Computed values

Formula, System, Functional, Remark, Result
the reaction CH3NC(CH3)O* + O* → CH3C(O)NCH2* + OH* on Ni(111), -, harmonic transition-state theory on optB88-vdW//rev-vdW-DF2, the same calculation in rev-vdW-DF2 missed its lab check on barriers; the program warned about an electronic state, "common logarithm of the rate constant of the forward reaction in s⁻¹ per site, at 200 °C and unit coverages -1.6; common logarithm of the rate constant of the forward reaction in s⁻¹ per site, at 300 °C and unit coverages 0.8; common logarithm of the rate constant of the forward reaction in s⁻¹ per site, at 400 °C and unit coverages 2.5; log10 of the backward rate constant in site⁻¹ s⁻¹ at 300 °C and unit coverages 3.2"
"Al(CH3)2Cl on γ-TiAl(110), Al-terminated, precovered with I (6.6 nm⁻²)", 1.37 nm² cell, optB88-vdW//rev-vdW-DF2, "the same calculation in rev-vdW-DF2 missed its lab check on clean surfaces; the surface itself rearranges; the layer rearranges into a higher form than its reference, and a lower one may exist; an adsorbed state may be short-lived; may include a further rebuilding of the surface", energy of adsorption (negative = exothermic) -0.99 eV
amorphous silicon oxycarbide with 9% C and no H (modelled as Si42C10O64), "reaction Si-C + HCl → Si-Cl + H-C of one molecule with one Si-C bond, lowest found in a search over such bonds", PBE0-D3(BJ) on r2SCAN+rVV10 geometries, the same calculation in r2SCAN+rVV10 missed its lab check on reaction energies; the glass is a bond-switching model, "ΔE_rxn (vs. free molecule + empty glass, negative = favourable) -1.75 eV"
H2O2(ads) → 2 OH(ads) on Rh(111) with 6.0 preadsorbed Cl atoms per nm², 1.01 nm² cell, rev-vdW-DF2, this method missed its lab check on clean surfaces' barriers; an adsorbed state may be short-lived; the saddle has no imaginary mode on a rigid slab; the saddle is mainly another motion than the bond's breaking, E_a from the adsorbed reactant 0.09 eV